initially bare wurtzite ZnO(10-10), after adsorbing 1.5 HCl per nm², reaction HCl(g) → HCl(surface, split or whole), 1.34 nm² cell by rev-vdW-DF2//r2SCAN+rVV10 (remark: not checked against measurements) -> mean ΔE_rxn from zero up to this coverage -2.12 eV, average ΔE of reaction over the coverage range from 0.7 per nm² to the present coverage -2.27 eV
CH3CH2CHC on the Si-terminated C49-TiSi2(021) surface (a < c < b) by RPBE//rev-vdW-DF2 (remark: the same calculation in rev-vdW-DF2 missed its lab check) -> ΔE_form (ref. CH4(g) and H2(g)) 4.34 eV
the reaction Ir(MeCp)(cod)* → Ir(cyclo[CCH2CH2CHCHCH2CH2CH])(MeCp)* + H* on Ir(111), cod: 1,5-cyclooctadiene by harmonic transition-state theory on optB88-vdW//rev-vdW-DF2 (remark: the same calculation in rev-vdW-DF2 missed its lab check on barriers; no saddle was found on the path) -> log10 of the rate constant of the forward reaction in s⁻¹ at 200 °C 7.5, log10 of the rate constant of the forward reaction in s⁻¹ at 300 °C 8.3, log10 of the rate constant of the forward reaction in s⁻¹ at 400 °C 8.9, 300 °C reverse rate constant per site at unit coverages, log10(k/s⁻¹) -12.4, base-10 logarithm of the reactive sticking coefficient at 300 °C 0.0
beta-Ga2O3 (C2/m), Li on Ga's site next to interstitial H, charge -1, at a 4-fold site of Ga, Cs symmetry, local vibrational mode: the 2nd highest of 2, a bend or wag of H across its bond to O by DFT-r2SCAN (remark: may lie within the host's longitudinal optical band) -> ω_harm 829 cm⁻¹, ω_harm (⁶Li substituted for ⁷Li at the defect Li) 833 cm⁻¹
gaseous Ge(OMe)3, name: trimethoxogermanium by binary-encounter-Bethe (BEB) theory on Hartree-Fock orbitals with an ωB97M-V threshold (remark: not checked against measurements) -> electron-impact total ionization cross section (TICS) at 70 eV 15.3 Å², electron-impact total ionization cross section (TICS) at 100 eV 15.3 Å², electron-impact total ionization cross section (TICS) at 200 eV 12.6 Å², electron-impact total ionization cross section (TICS) at 500 eV 7.61 Å², electron-impact total ionization cross section (TICS) at 1000 eV 4.66 Å²
molybdenum (Im-3m, No. 229), under uniaxial tension along [110], all other stress components relaxed by DFT-r2SCAN -> true axial stress σ_t under 15% tensile strain 33.0 GPa, true axial stress σ_t under 17.5% tensile strain 36.6 GPa, true axial stress σ_t under 20% tensile strain 39.3 GPa
polar orthorhombic (Pca21) ZrO2 with Al on 6.25% of the cation sites and compensating vacancies on 1.56% of the O sites, clamped to the polar phase's (001) plane at -3% biaxial strain, in its own lowest orientation, one quasi-random Zr30Al2O63 cell by r2SCAN+rVV10 (remark: not checked against measurements) -> energy relative to the polar orthorhombic Pca2_1 film -54.1 meV per formula unit
W(110) (clean surface), reaction [C4H10N]* + MoCl5 → Cl* + [C4H10N]MoCl4 at a full inhibitor layer of butylamine (bound by BuNH2 → C4H10N* + ½ H2; 6.1 per nm²), slab cell with a surface area of 1.48 nm² by r2SCAN+rVV10 (remark: not checked against measurements; other bonds change too) -> energy change of reaction from isolated reactants to adsorbed products -0.94 eV, overall energy change of reaction from isolated reactants to isolated products 0.26 eV
silicon, single vacancy neighboring substitutional C (VSi–CSi), charge +1, spin 1/2, about C3v symmetry, nucleus: Si with 4 Si at 2.35 to 2.36 Å, 6.16 Å from the atom with the most spin, mean of 3 alike by DFT-HSE06 (remark: sensitive to the k-mesh; the isotropic part lacks core polarization) -> ²⁹Si principal hyperfine coupling constant (smallest in magnitude) -1.55 MHz, intermediate-magnitude principal value of the ²⁹Si hyperfine tensor -1.56 MHz, ²⁹Si A-tensor eigenvalue of greatest magnitude -4.85 MHz
gas-phase reaction InMe2(dmae) → InMe2 + dmae, dmae: 2-dimethylaminoethoxo by CCSD(T)//PBE0-D3(BJ) (remark: not checked against measurements) -> bond dissociation energy at 298 K (as an enthalpy) 413.9 kJ mol⁻¹
OH-covered SiO2 (0001) surface (α-quartz model) with 9.7 silanediol-type hydroxyls per nm², counted as OH, etch step (*O)2SiF2 + HF(g) → (*O)SiF3 + *OH (HF breaking the Si-O back bond, with a neighbouring group of the surface as the proton's relay), A = 1.44 nm² per surface cell by ωB97M-V//r2SCAN+rVV10 (remark: r2SCAN+rVV10 missed its lab check on barriers; a higher saddle may lie on the way; the saddle covers only a later part of the step) -> E_a from the adsorbed state 1.06 eV, E_TS − E_separated reactants 0.59 eV
ZrO2 (polar orthorhombic Pca2₁) doped with Sr on 3.12% of the cation sublattice and charge-balanced by vacancies on 1.56% of O sites, epitaxially strained to the (001) plane of the polar phase at -3% biaxial strain, in its own lowest-energy orientation, single Zr31SrO63 SQS by r2SCAN+rVV10 (remark: not checked against measurements) -> energy relative to the polar orthorhombic Pca2_1 film -60.6 meV per formula unit
amorphous InGaZnO_x (In/Ga/Zn molar ratio 2/1/1), metal with a share of the trapped electrons at an O vacancy holding one H (charge -1; with two electrons trapped on metals) by HSE06 ΔSCF on r2SCAN geometries (remark: not checked against measurements; a learned potential made the glass; without the cell's charged background, about 0.2 eV higher per unit of positive charge; some sites may ionize in a larger cell; some sites aren't minima in HSE06; some sites include a lasting rearrangement of the glass; most sites are probably less stable than at charge +1) -> mean Ga 2p core-level binding-energy shift over 7 Ga sites (relative to the Ga mean in the defect-free film) -0.57 eV, min. ΔBE(Ga 2p) (7 Ga sites, vs. mean Ga BE of the defect-free film) -1.17 eV, highest gallium 2p binding-energy shift among the 7 sites occupied by gallium, with that element's mean in the defect-free film taken as zero 0.03 eV
gas-phase reaction MoOF4 → MoOF3 + F by CCSD(T)//PBE0-D3(BJ) -> enthalpy of reaction at 298 K 422.3 kJ mol⁻¹
Sn atom at the [1-100]-axis symmetric tilt grain boundary on the (11-22) plane of hcp Ru, solute replacing Ru at 1.2 Å from the GB plane, coverage of 1 atom per 0.95 nm² by DFT-r2SCAN (remark: this method missed its lab check) -> segregation energy relative to a substitutional site in bulk Ru (negative = favorable segregation) -0.27 eV
an isolated pair of neutral Be and Ca atoms, lowest electronic state found, spin-unrestricted by scalar-relativistic r2SCAN -> twice the total spin projection (2S_z) at 1.3 Å 2, twice the total spin projection (2S_z) at 1.4 Å 2, twice the total spin projection (2S_z) at 1.6 Å 2, twice the total spin projection (2S_z) at 1.8 Å 2, twice the total spin projection (2S_z) at 2 Å 2, twice the total spin projection (2S_z) at 2.2 Å 2
adsorbate-free Cu(111) surface, ordered monolayer of the thiol C12H10S (R-SH → RS* + ½ H2, R = biphenyl-4-yl), grafting density 4.55 molecules/nm², 2 per simulation cell by BEEF-vdW on rev-vdW-DF2 geometries (remark: this kind of calculation missed its lab check; without the metal adatoms that real thiolates bind; such changes were mostly too negative) -> work function change upon coating -1.22 eV
HfO2 (polar orthorhombic Pca2₁) doped with Al on 6.25% of the cation sublattice and charge-balanced by vacancies on 1.56% of O sites, (001) epitaxial film, biaxial strain of +1%, alloy modelled by one Hf30Al2O63 SQS, spatially uniform switching via a tetragonal structure by DFT-r2SCAN (remark: not checked against measurements; the tetragonal structure is no minimum here, so the path may pass by others) -> energy barrier for polarization reversal 38.6 meV per formula unit, energy difference between the reversed and initial states at fixed dopant positions 33.7 meV per formula unit, spontaneous polarisation along c, taken as half the switched charge 37.8 μC/cm²
aqueous-phase hydrolysis of the Ge-O linkage by water in the GeCl3-OGeH3 cluster representing GeO2, extra explicit H2O: 3, medium: pure water, mechanism: associative by ωB97M-V/SMD//B3LYP-D4 (remark: this method missed its lab check) -> electronic energy of the pre-reaction complex with respect to the separated reactants -24.7 kJ mol⁻¹, electronic energy of adduct IM1 with respect to the separated reactants -31.8 kJ mol⁻¹, ΔE(TS2, H transfer) relative to separated reactants -16.0 kJ mol⁻¹, INT2 (adduct) electronic energy relative to infinitely separated reactants -36.5 kJ mol⁻¹, electronic energy of TS3 (H transfer) relative to the separated reactants -19.3 kJ mol⁻¹, electronic energy of INT3 (adduct) relative to the separated reactants -31.6 kJ mol⁻¹
an intermediate of the gas-phase ligand exchange Ir(C2H4)2Cp + AlCl3 → Ir(C2H4)2Cl + AlCpCl2, singlet, with both the old and the new bonds by PW6B95-D3(BJ)//ωB97X-D3(BJ) (remark: not checked against measurements) -> H − H(separated reactants) at 298 K -9.6 kJ mol⁻¹
BPSG oxide with atomic ratios B/Si = 3/14 and P/Si = 2/14 (simulation cell Si28B6P4O75), one triplet O2 molecule, at one cell's bottleneck, in a ring of 9 Si, 2 B and 11 O atoms, centred 2.05 Å from the nearest atom of the undisturbed glass, closest contact O to B 2.48 Å by r2SCAN+rVV10 (remark: the glass is a bond-switching model; the search can miss sites where the gas takes an electron or reacts) -> jump length across the barrier 4.2 angstrom, largest shift in position of a glass atom from before to after the hop 0.6 angstrom, migration energy E_m for that individual jump from its shallower side, computed with coarser settings 0.34 eV, single-hop migration barrier from the deeper site (coarser settings) 0.69 eV
magnesium-doped tetragonal HfO2 (space group P42/nmc) with Mg on 3.12% of its cation sites and compensating vacancies on 1.56% of its O sites, epitaxially strained to the (111) plane of the polar phase at +2% biaxial strain, in its own lowest-energy orientation, single Hf31MgO63 SQS by r2SCAN+rVV10 (remark: the tetragonal cell is distorted, and is tetragonal only on average) -> mean Bader charge on Mg atoms 1.77 e, mean Bader charge on Hf atoms 2.73 e, mean Bader charge on O atoms -1.37 e
gaseous ZrCl3(NHtBu), name: (tert-butylamido)trichlorozirconium by ωB97M-V//ωB97X-D3(BJ) -> energy of the optimised cation relative to the vertically ionised molecule -0.62 eV, ΔE_relax (anion, neutral geometry → anion geometry) -0.46 eV
B33 ZrAl, single-crystalline, (010) top surface, I ∥ [100], specularity parameter p = 0 at all surfaces by r2SCAN + a Boltzmann size-effect model (remark: not checked against measurements; its bulk resistivity comes from a calculation that missed its lab check) -> electrical resistivity as a 5 nm thin film at 295 K 22.0 μΩ-cm, electrical resistivity as a 10 nm thin film at 295 K 19.5 μΩ-cm, electrical resistivity as a 20 nm thin film at 295 K 18.3 μΩ-cm
amorphous Si2N2O surface terminated with 1.7 NH2, 3.4 OH and 3.4 NH groups per nm², reaction O-H* + MoCl5 → O-MoCl4* + HCl at a full inhibitor layer of (dimethylamino)trimethylsilane (bound by SiMe3(NMe2) + H* → SiC3H9* + C2H7N; 2.5 per nm²), less one molecule per cell,, 1.18 nm² periodic slab, gas held at 10 Pa by transition-state theory on optB88-vdW//r2SCAN+rVV10 (remark: not checked against measurements; its edge-sharing tetrahedra may be unusually reactive; one patch of a glass that a learned potential made; the slab has a lower form; with estimated vibrations) -> Arrhenius desorption energy E_des of the gaseous product, T = 400 °C 0.35 eV, decadic logarithm of the rate constant for release of the gaseous product from the surface in s⁻¹ at 400 °C 10.2
clean rutile TiO2(110) surface, N atom (in C6H18HfN3; bonded to 2 C and Hf, and to Ti of the surface) of the adsorbed product of the step Hf(NMe2)4 → Hf(NMe2)3* + NMe2*, adsorbed at an areal density of 0.87/nm² by HSE06 ΔSCF on r2SCAN+rVV10 geometries (remark: not checked against measurements; the product may have lower forms) -> N 1s CLS vs. the N site with one Hf and 2 C as bonded neighbours in gas-phase TDMAHf 1.04 eV
amorphous GaZnO_x (Ga/Zn = 1/2), Ga atom (neighbours O at 1.84, 1.85, 1.88 and 1.95 Å; nearest metal Zn at 2.81 Å; 2.1 Å from the defect) at an O vacancy holding one H (charge 0; as H on metal; the missing O was bonded to 3 Ga; nearest metals Ga at 1.7 Å, Ga at 1.9 Å, Ga at 2.1 Å, Zn at 2.6 Å and Zn at 3.4 Å) by LAK on r2SCAN geometries (remark: a learned potential made the glass; it may ionize in a larger cell; this form is never the stable one in HSE06) -> s-orbital spin population in the atom's PAW sphere 0.009 electrons, p component of the local spin magnetization in the PAW sphere 0.013 electrons, local d spin magnetization in the PAW sphere 0.009 electrons
gas-phase reaction Al(CH3)3 → Al(CH3)2 + CH3 by ωB97M-V//PBE0-D3(BJ) (remark: not checked against measurements) -> enthalpy of reaction at 298 K 356.6 kJ mol⁻¹
single In atom on unsupported graphene with a six-carbon hole (one ring) functionalized with F, one per rim atom on all 6 rim atoms, transition state for permeation through the layer by r2SCAN+rVV10 -> atom–sheet distance, measured from the sheet's mid-plane 2.47 angstrom, net atomic charge of In from Bader analysis 0.79 e, Hirshfeld moment on In 0.03 Bohr magnetons, total magnetisation 1 Bohr magnetons, d_min(In–F) 2.23 angstrom, deformation energy, E_def, of the 2D sheet 1.35 eV
otherwise H-covered 4H-SiC(000-1), reaction N2(g) → N2* (addition to dangling bonds; one N atom bonds to each site) at two neighbouring top atoms (bare C and bare C), 0.98 nm² cell by transition-state theory on RPBE//r2SCAN+rVV10 (remark: r2SCAN+rVV10 missed its lab check on barriers; a spin crossing wasn't calculated; its electronic state is in doubt) -> lg(r/s⁻¹) per free surface site, gas → TS, 1 Torr, 1100 °C 0.1, lg(r/s⁻¹) per free surface site, gas → TS, 1 Torr, 1350 °C 0.7, lg(r/s⁻¹) per free surface site, gas → TS, 1 Torr, 1600 °C 1.1
Ga + F dissociation channel of the isolated GaF molecule by B2GP-PLYP-D3(BJ)//ωB97X-D3(BJ) (remark: not checked against measurements) -> ΔE_diss(0 K) 5.98 eV
gas-phase reaction ClF3 → ClF2 + F by a collision-limit estimate on ωB97M-V//PBE0-D3(BJ) (remark: not checked against measurements) -> upper-bound log10 k(p→∞) at 200 °C, with k in s⁻¹ -4.4, upper-bound log10 k(p→∞) at 300 °C, with k in s⁻¹ -0.6, upper-bound log10 k(p→∞) at 400 °C, with k in s⁻¹ 2.0